DFT results

We ran HSE06 hybrid DFT on La2MnFeO6 [R-3, #148] and found that its maximum local spin moment is 3.524 μB.